Q: What does r2SCAN give for NiPd6Cu (space group P4/mmm, #123)?
A: The Ni 3d contribution to N(E_F) in states per eV per Ni atom is 1.53, the Pd 4d contribution to N(E_F) in states per eV per Pd atom is 1.01 and the Cu 3d contribution to N(E_F) in states per eV per Cu atom is 0.21.

Task: estimate the r2SCAN result for Sc3Rh2Ag (space group P4/mmm, #123).
Answer: Sc 3d contribution to N(E_F) in states per eV per Sc atom 0.48, Rh 4d contribution to N(E_F) in states per eV per Rh atom 0.24 and Ag 4d contribution to N(E_F) in states per eV per Ag atom 0.061

Q: What does r2SCAN give for Rh6CuAl5 (space group Cmmm, #65)?
A: The Rh 4d contribution to N(E_F) in states per eV per Rh atom is 0.33, the Cu 3d contribution to N(E_F) in states per eV per Cu atom is 0.24 and the Al 3p contribution to N(E_F) in states per eV per Al atom is 0.092.

Task: estimate the r2SCAN result for PuIrIn5 (space group P4/mmm, #123).
Answer: Pu 6d contribution to N(E_F) in states per eV per Pu atom 0.39, Pu 5f contribution to N(E_F) in states per eV per Pu atom 1.72, Ir 5d contribution to N(E_F) in states per eV per Ir atom 0.29, In 5s contribution to N(E_F) in states per eV per In atom 0.026 and In 5p contribution to N(E_F) in states per eV per In atom 0.20

Q: What does r2SCAN give for VMn2Co5 (space group I4/mmm, #139)?
A: The V 3d contribution to N(E_F) in states per eV per V atom is 1.28, the Mn 3d contribution to N(E_F) in states per eV per Mn atom is 0.28 and the Co 3d contribution to N(E_F) in states per eV per Co atom is 0.44.

Q: What does r2SCAN give for Ag2Zn6Al (space group C2/c)?
A: The Ag 4d contribution to N(E_F) in states per eV per Ag atom is 0.031, the Zn 3d contribution to N(E_F) in states per eV per Zn atom is 0.005 and the Al 3p contribution to N(E_F) in states per eV per Al atom is 0.18.

Task: estimate the r2SCAN result for Sc3RhIn2AlGe2 (space group Amm2, #38).
Answer: Ge 4p contribution to N(E_F) in states per eV per Ge atom 0.076

Task: estimate the r2SCAN result for Li4Yb(BO3)2 (space group Pnnm).
Answer: Yb 5d contribution to N(E_F) in states per eV per Yb atom 0.003, Yb 4f contribution to N(E_F) in states per eV per Yb atom 1.49, B 2p contribution to N(E_F) in states per eV per B atom 0.002 and O 2p contribution to N(E_F) in states per eV per O atom 0.002